phonons alone in r²SCAN, at 300 K run on α-titanium aluminum carbide 312, spin-orbit: if heavy finished: resistivity due to phonon scattering at room temperature, calculated with the r2SCAN functional and any correction for spin-orbit interaction = 16.92 uOhm cm, r2SCAN electron mean free path at room temperature, including any spin-orbit correction = 12.2 nm
the Boltzmann equation for a metal (on r²SCAN's electron-phonon coupling, with PBEsol's spin-orbit correction) run on Sc4AsTe3 (P-3m1), spin-orbit: if heavy finished: resistivity due to phonon scattering at room temperature, calculated with the r2SCAN functional and any correction for spin-orbit interaction = 42.85 uOhm cm, ρph(300 K) along the best-conducting direction (r2SCAN, SOC-corrected where applicable) = 33.44 uOhm cm, ρ_max/ρ_min over directions (r2SCAN, SOC-corrected where applicable) = 2.93, r2SCAN electron mean free path at room temperature, including any spin-orbit correction = 6.1 nm, Drude relaxation time at room temperature = 15.4 fs, r2SCAN resistivity of a square wire of width 8 nm at room temperature, including any spin-orbit correction = 49.9 uOhm cm
phonons alone in r²SCAN, at 300 K run on TiNb5 (C2/m), spin-orbit: if heavy finished: resistivity due to phonon scattering at room temperature, calculated with the r2SCAN functional and any correction for spin-orbit interaction = 62.23 uOhm cm, r2SCAN electron mean free path at room temperature, including any spin-orbit correction = 1.3 nm
the Boltzmann equation for a metal (on r²SCAN's electron-phonon coupling, with PBEsol's spin-orbit correction) run on NiIrP (Pnma), spin-orbit: if heavy finished: resistivity due to phonon scattering at room temperature, calculated with the r2SCAN functional and any correction for spin-orbit interaction = 47.07 uOhm cm, ρph(300 K) along the best-conducting direction (r2SCAN, SOC-corrected where applicable) = 40.02 uOhm cm, ρ_max/ρ_min over directions (r2SCAN, SOC-corrected where applicable) = 1.73, r2SCAN electron mean free path at room temperature, including any spin-orbit correction = 5.9 nm, Drude relaxation time at room temperature = 14.7 fs, r2SCAN resistivity of a square wire of width 8 nm at room temperature, including any spin-orbit correction = 63.0 uOhm cm